Computed values

Task: estimate the GGA-PBEsol result for In<sub>3</sub>Al<sub>2</sub>As<sub>3</sub>Bi<sub>2</sub> (R3m, rhombohedral) (remark: without LO-TO splitting).
Answer: ω<sub>max</sub>(Γ) 345 cm^-1

Task: estimate the GGA-PBEsol result for VW2N3 (R32) (remark: without LO-TO splitting).
Answer: ω<sub>max</sub>(Γ) 613 cm^-1

Q: What does GGA-PBEsol give for CaNi<sub>3</sub>Zn<sub>2</sub> (P6/mmm, hexagonal) (remark: without LO-TO splitting)?
A: The ω<sub>max</sub>(Γ) is 302 cm^-1.

Q: What does HSE give for Rb<sub>2</sub>Na<sub>2</sub>TiTe<sub>4</sub> (C222, orthorhombic) (remark: without LO-TO splitting)?
A: The ω<sub>max</sub>(Γ) is 290 cm^-1.

Task: estimate the MACE-MPA-0 (machine-learned potential) result for TaPtCu (P-6m2, hexagonal) (remark: without LO-TO splitting).
Answer: ω<sub>max</sub>(Γ) 235 cm^-1

Q: What does LDA give for BSe (Fmm2, orthorhombic) (remark: without LO-TO splitting)?
A: The ω<sub>max</sub>(Γ) is 1004 cm^-1.

Q: What does SevenNet-0 (machine-learned potential) give for InGa<sub>2</sub>B<sub>2</sub>N<sub>5</sub> (R3m, rhombohedral) (pressure: 1.5 GPa) (remark: without LO-TO splitting)?
A: The ω<sub>max</sub>(Γ) is 1158 cm^-1.

Q: What does MACE-MPA-0 (machine-learned potential) give for Ba2AgCuBi2 (P-6m2) (remark: without LO-TO splitting)?
A: The ω<sub>max</sub>(Γ) is 131 cm^-1.

Q: What does r²SCAN give for SrPdNi<sub>4</sub> (P-6m2, hexagonal) (remark: without LO-TO splitting)?
A: The ω<sub>max</sub>(Γ) is 258 cm^-1.

Q: What does GGA-PBEsol give for L12 PtAu<sub>3</sub> (remark: without LO-TO splitting)?
A: The ω<sub>max</sub>(Γ) is 163 cm^-1.

Q: What does PET-OMAD-S (machine-learned potential) give for BaGa3Al (I4mm) (remark: without LO-TO splitting)?
A: The ω<sub>max</sub>(Γ) is 266 cm^-1.

Measurements on unstrained InSe (γ (3R), R3m) find a highest zone-centre phonon of 225 cm⁻¹ (single crystal, A1 nonpolar mode, Raman scattering).
Task: estimate the PET-OMAD-S+D3(BJ) (machine-learned potential) result for γ-InSe (+1.5% [1-100]/[0001] shear strain) (remark: without LO-TO splitting).
Answer: ω<sub>max</sub>(Γ) 228 cm^-1

Q: What does HSE give for RhCu (Pm-3m, cubic) (remark: without LO-TO splitting)?
A: The ω<sub>max</sub>(Γ) is 240 cm^-1.

Task: estimate the r²SCAN result for CsK<sub>2</sub>I<sub>3</sub> (P-3m1, trigonal) (remark: without LO-TO splitting).
Answer: ω<sub>max</sub>(Γ) 124 cm^-1

Q: What does SOGGA give for Ca<sub>3</sub>Se<sub>2</sub>Te (P-3m1, trigonal) (remark: without LO-TO splitting)?
A: The ω<sub>max</sub>(Γ) is 246 cm^-1.

Q: What does EAM (force field) give for PtAu<sub>5</sub> (Cmmm, orthorhombic) (remark: without LO-TO splitting)?
A: The ω<sub>max</sub>(Γ) is 128 cm^-1.